When BeB2S4 [Pc] is calculated with DFT (r2SCAN), the cell volume per atom is 14.3 Å3/atom.